DFT results

Crystal  System  Theory  Remark  Result
freestanding ZnO thin film with (100) surfaces and 8 cation layers derived from the Fm-3m rocksalt structure  2×2 cell, with 4 H2O taken up on each face per 36 Å² cell  r2SCAN+rVV10  not checked against measurements  average bond length of surface H2O bonded to 1 metal atom 2.09 Å; average Bader charge of surface H2O bonded to 1 cation 0.00 e
α-alumina  point defect Ag(Al), charge -1, spin 1/2, about C1 symmetry, nucleus: O with 3 Al at 1.79 to 1.91 Å and 1 Ag at 2.08 Å, 2.08 Å from the atom with the most spin  HSE06  -  smallest-magnitude principal value of the ¹⁷O hyperfine tensor -9.43 MHz; oxygen-17 hyperfine interaction tensor eigenvalue with the middle absolute value -9.62 MHz; oxygen-17 hyperfine interaction tensor eigenvalue farthest from zero -43.7 MHz; core-polarization contribution to the ¹⁷O isotropic hyperfine coupling constant 8.87 MHz